Calculated properties

* yttrium orthosilicate (Y2SiO5) in C2/c, no. 15: the study of doping limits (r2SCAN, against HSE06's band edges) n-type doping limit below the conduction band minimum 0.53 eV, lowest Fermi level attainable by p-type doping, referenced to the VBM 0.98 eV
* Ca2O8P2Zn in C2/m, no. 12: r2SCAN atomic volume 12.9 Å³/atom